First-principles data

LAK on r2SCAN geometries gives MgZnO<sub>2</sub> (Pmc2₁) with 3.12% Cl substitution for O (1.3×10²¹ cm⁻³) (ordered alloy, periodic array of neutral dopants, site beside 2 Mg and 2 Zn, at the undoped r2SCAN lattice, site symmetry m, no spin-orbit coupling) (remark: the same calculation in HSE06 missed its lab check; another form is close in energy, and other methods may prefer it) a Fermi energy referenced to the VBM of 3.984 eV, an optical band gap widening of 1.142 eV, a m*<sub>e</sub>,opt of 0.511 m₀ and a Drude plasma frequency of 1.89 eV.